Simulation summary

bare Co(0001) versus methylated amorphous SiO2 (a model of SiOCH), with 2.8 Si-CH3 and 1.4 OH per nm², initial uptake of bis(ethylcyclopentadienyl)ruthenium with no inhibitor, precursor at 10 Pa by transition-state theory on optB88-vdW//r2SCAN+rVV10 (no better than guessing on published processes) (remark: r2SCAN+rVV10 missed its lab check on sticking probabilities; first steps on ideal surfaces, not a film's selectivity; one patch of a glass that a learned potential made; the limits are for a further step that takes 1 s or no time; the slab may have a lower form; this approach missed its lab check on selectivity; uptake on Co(0001) may be too high; uptake on SiOCH may be too high) → lower bound on log10(r_uptake on Co(0001) / r_uptake on SiOCH) at 150 °C 14.3, upper bound on log10 of the uptake-rate ratio, Co(0001) to SiOCH, at 150 °C 18.0